First-principles data

HSE06 hybrid DFT run on Y3C, (11-20) film, about 7 Å thick finished: theoretical electronic band gap = 0.00 eV
HSE06 hybrid DFT run on Zn4Sn2SiGeN8 (Pm) finished: theoretical electronic band gap = 2.28 eV
r²SCAN+SOC run on trigonal CsCaSbCl6 (P312), (11-20) slab, 14.0 Å thick film (remark: doubtful: it includes the strain energy of another functional's geometry) finished: γ_surf = 0.18 J m-2
PET-OMAD-S (machine-learned potential) run on orthorhombic IrIn3 (Cmcm) finished: compression modulus = 97 GPa